hybrid DFT (HSE06) predicts that C10H22MnN4O16P4 (P-1) has a calculated minimum direct band gap of 4.78 eV.